First-principles data

gaseous TaF5(NCMe) (name: (acetonitrile)pentafluorotantalum) was studied in PBE0-D3(BJ)//ωB97X-D3(BJ) (remark: not checked against measurements; the ion may have a lower form), where its adiabatic electron affinity equals 1.26 eV.

An added Cl atom (bonded to 2 Ga at 2.26 to 2.48 Å with an angle of 120°; 6.4 Å into the amorphous InGaZnO4 from the interface) at an O vacancy with added Cl (charge +1; 6.4 Å into the amorphous InGaZnO4 from the interface) in a stack of amorphous InGaZnO4 with an amorphous SiO2 overlayer (model #2) was studied in HSE06 ΔSCF (remark: atoms' shifts narrowly missed their lab check; one small model of the interface; includes a wider rearrangement of the stack), where its core-level Cl 2p3/2 binding energy (from the valence band maximum of amorphous InGaZnO4, calibrated to one measured line) equals 197.44 eV.

Within r²SCAN, interstitial H (charge -1; with two electrons trapped on metals) in amorphous In-Zn-O with In:Zn = 2:1 (remark: not checked against measurements; a learned potential made the glass; without the cell's charged background, about 0.2 eV higher per unit of positive charge; with the core hole its sign may differ; most sites may ionize in a larger cell; some sites aren't minima in HSE06; most sites include a lasting rearrangement of the glass; most sites are probably less stable than at charge +1) is found to have an initial-state O 1s binding-energy shift (averaged over the O other than a hydroxyl's within 4 Å of the defect, relative to the same atoms without it, mean over 33 sites) of -0.02 eV, an initial-state O 1s binding-energy shift (averaged over the O other than a hydroxyl's within 4 Å of the defect, relative to the same atoms without it, lowest of 33 sites) of -0.21 eV and an initial-state O 1s binding-energy shift (averaged over the O other than a hydroxyl's within 4 Å of the defect, relative to the same atoms without it, highest of 33 sites) of 0.23 eV.

A Ni-on-Ti substitution in rutile titanium dioxide (charge -2, spin 1, about D2h symmetry, nucleus: Ti with 6 O at 1.87 to 2.01 Å, 2.9 Å from the atom with the most spin, mean of 2 alike) was studied in DD-PBE0 on HSE06 geometries (remark: not checked against measurements), where its quadrupole coupling eQVzz/h of ⁴⁷Ti equals 20.4 MHz.

The band of the Ge-H stretch of GeH2 bonded to Ge (mixed with the antisymmetric Ge-H stretch of GeH2 bonded to two Ge; the higher in wavenumber of 2 such; one mode per cell) at the reacting site after the step Ge2H6(g) → Ge2H5* + H* (at the two atoms of one dimer (bare Si and bare Ge)) on clean Si(001)-(2×1) surface (cell area 2.4 nm²) was studied in GGA-PBEsol (remark: not checked against measurements; the product may have lower forms), where its infrared intensity (per cell, field normal to the surface) equals 25 km/mol.

A Ge-on-Zn substitution in Zn3MgSe4 (P-43m) (ordered phase of the alloy) was studied in r2SCAN with HSE06 band edges, where its zero phonon line (hole capture at charge 0) equals 1.35 eV, its relaxation energy (hole capture at charge 0) equals 0.41 eV, its mean phonon energy (hole capture at charge 0) equals 21 meV, its lower bound on the Huang Rhys factor (hole capture at charge 0) equals 19.5, its classical barrier to nonradiative capture (hole capture at charge 0) equals 0.54 eV and its emission width at 300 K (hole capture at charge 0) equals 0.35 eV.

An Ir-on-Hf substitution in monoclinic hafnia (P2_1/c) (charge -2, spin 1/2, about C1 symmetry, nucleus: O with 3 Hf at 2.04 to 2.13 Å, 3.03 Å from the atom with the most spin) was studied in DD-PBE0 on HSE06 geometries (remark: this charge is never the stable one), where its isotropic ¹⁷O hyperfine coupling a equals -5.13 MHz, its axial ¹⁷O hyperfine coupling b (A∥ = a + 2b) equals -1.31 MHz and its net spin on the atom (in its Voronoi cell) equals 0.009 electrons.

Within transition-state theory on RPBE with r2SCAN+rVV10's prefactor, an adsorbed In monomer at a type-B step (triangular microfacet) on Au(111) (remark: the same calculation in r2SCAN+rVV10 missed its lab check on barriers; only a scale, as the barrier is under 3 kT) is found to have a rate per path of descending the step by a hop (250 °C) of 4.5e+10 s⁻¹ and a rate per path of descending the step by a hop (400 °C) of 8.6e+10 s⁻¹.

Within CCSD(T)//ωB97X-D3(BJ), the unimolecular decomposition of NbF5(PH3)(g) to NbF4(PH3)(g) and F(g) (remark: not checked against measurements) is found to have a bond dissociation energy at 0 K of 5.37 eV.

Within PBEsol on HSE06 geometries, a Hf-on-Si substitution complexed with an Al-on-Si substitution in β-silicon nitride (charge 0, spin 1/2, about Cs symmetry, nucleus: Si with 4 N at 1.69 to 1.76 Å, 3.63 Å from the atom with the most spin, mean of 2 alike) (remark: the isotropic part lacks core polarization) is found to have an isotropic ²⁹Si hyperfine coupling a of 3.55 MHz and an axial ²⁹Si hyperfine coupling b (A∥ = a + 2b) of -0.24 MHz.

Within HSE06 ΔSCF on r2SCAN+rVV10 geometries, a C atom (in C6H16HfN2; bonded to 3 H and C; one of 2 alike) of the adsorbed product of the step O-H* + O-Hf(NEtMe)3* → (O)2Hf(NEtMe)2* + HNEtMe (earlier: Hf(NEtMe)4 binds at O-H and loses NEtMe as HNEtMe) on ZrO2(-111) (monoclinic, hydroxylated, bridging OH at 4.5 nm⁻²) (adsorbed at a surface density of 0.75 × 10¹⁴ per cm²) (remark: not checked against measurements; the product may have lower forms) is found to have a core-level C 1s binding-energy shift (relative to C bonded to 3 H and C in gaseous Hf(NEtMe)4) of -0.59 eV.

2H-MoS2 (P63/mmc) with Nb on 3.12% of the Mo sites (5.8×10²⁰ cm⁻³) (bulk layered crystal, periodic array of neutral dopants, at the undoped r2SCAN+rVV10 lattice, no spin-orbit coupling) was studied in TASK on r2SCAN+rVV10 geometries (remark: not checked against measurements), where its number of free holes per dopant equals 1.

C_O-H complex near the a-HfO2/a-In3GaZn2O8 interface (2.5 Å into the a-In3GaZn2O8 from interface 1) was studied in TASK (remark: one site in one model; shallow levels aren't counted; the passivant doesn't stay bonded at the defect; includes a wider rearrangement of the stack; its depth differs with its charge), where its stable charge with the Fermi level at the VBM of amorphous In3GaZn2O8 equals 7 e and its stable charge with the Fermi level at the CBM of amorphous In3GaZn2O8 equals -1 e.

Within r²SCAN, an H atom (neighbours Ga at 1.62 Å (which has 3 O), In at 2.26 Å (4 O); nearest O at 2.62 and 2.67 Å) at an O vacancy holding one H (charge +1; as H on metal; the missing O was bonded to 3 In and 1 Ga; nearest metals Ga at 1.7 Å, In at 2.4 Å, In at 2.4 Å, In at 2.8 Å and Zn at 3.5 Å) in amorphous In-Ga-Zn oxide (In:Ga:Zn = 5:1:6) (remark: such values missed their lab check, which had only other elements; a learned potential made the glass) is found to have a quadrupole coupling C_Q of ²H of 0.070 MHz and a field-gradient asymmetry η of 0.11.

Ca at the Σ3 symmetric tilt boundary with (111) boundary plane and [1-10] tilt axis in fcc Cu (0.66 nm² per solute atom) was studied in RPBE (remark: only its sign in r2SCAN was checked against measurements), where its Rice-Wang change in the work of separation per solute atom (negative if embrittling) (solute at its most stable site on either fracture surface) equals -1.95 eV.

Within HSE06 ΔSCF on r2SCAN geometries, the metal atom (of those within 4 Å) whose 1s level changes most at interstitial H (charge +1) in amorphous 4:1:1 indium-gallium-zinc oxide (remark: not checked against measurements; a learned potential made the glass; without the cell's charged background, about 0.2 eV higher per unit of positive charge; some sites include a lasting rearrangement of the glass) is found to have a core-level Zn 2p binding-energy shift (relative to its element's mean in the defect-free film, mean over 4 sites where that is Zn) of -0.01 eV, a core-level Zn 2p binding-energy shift (relative to its element's mean in the defect-free film, lowest of 4 sites where that is Zn) of -0.47 eV and a core-level Zn 2p binding-energy shift (relative to its element's mean in the defect-free film, highest of 4 sites where that is Zn) of 0.35 eV.